Computed values

When CoAg3Zn4 [#123] is calculated with DFT (r2SCAN), the volume is 14.7 Å3/atom.
When Li2Au4AlSn [R-3m] is calculated with DFT (r2SCAN), the volume is 16.7 Å3/atom.
We ran DFT (r2SCAN) on K2BaNb2O7 [I4/mmm] and found that its volume is 14.8 Å3/atom.
When C10H14ClN5O4 [#11] is calculated with r2SCAN+rVV10, the volume is 9.1 Å3/atom.
When PtCu5Zn6 [#71] is calculated with DFT (r2SCAN), the volume is 12.8 Å3/atom.
We ran DFT (r2SCAN) on Mg2TaPd3Sb3 [Cc] and found that its volume is 20.5 Å3/atom.
When Ti6In2Ge [#189] is calculated with DFT (r2SCAN), the volume is 18.3 Å3/atom.
We ran DFT (r2SCAN) on Sr2Ni2Cu15 [#166] and found that its volume is 13.9 Å3/atom.
We ran DFT (r2SCAN) on MoMn2GeN [#127] and found that its volume is 12.4 Å3/atom.
When La2NiGa3 [Fmmm] is calculated with DFT (r2SCAN), the volume is 22.9 Å3/atom.
We ran DFT (r2SCAN) on BaRu2O8 [#12] and found that its volume is 16.4 Å3/atom.
We ran r2SCAN+rVV10 on Tl3MnPu2Se6 [#12] and found that its volume is 27.9 Å3/atom.
We ran DFT (r2SCAN) on LiYbS2 [#166] and found that its volume is 19.7 Å3/atom.
When V7Ni [Im-3m] is calculated with DFT (r2SCAN), the volume is 12.8 Å3/atom.
We ran DFT (r2SCAN) on Li2BaPu2O7 [#139] and found that its volume is 14.0 Å3/atom.
When SrMg3Cu8 [#160] is calculated with DFT (r2SCAN), the volume is 15.3 Å3/atom.
When LiBaMoN3 [#63] is calculated with DFT (r2SCAN), the volume is 13.9 Å3/atom.
When Tl5S2Br [#140] is calculated with r2SCAN+rVV10, the volume is 28.6 Å3/atom.
We ran r2SCAN+rVV10 on LiBiIn2Cl6 [#14] and found that its volume is 26.8 Å3/atom.
We ran DFT (r2SCAN) on KEuCuH4 [P21/m] and found that its volume is 15.5 Å3/atom.
When Cu2Nb3S6 [#156] is calculated with r2SCAN+rVV10, the volume is 17.3 Å3/atom.
We ran DFT (r2SCAN) on YRuRh2Ga4 [#166] and found that its volume is 16.2 Å3/atom.
When SrCd4O5 [#87] is calculated with DFT (r2SCAN), the volume is 13.8 Å3/atom.
When Ba2Sn3 [Cmce] is calculated with DFT (r2SCAN), the volume is 35.6 Å3/atom.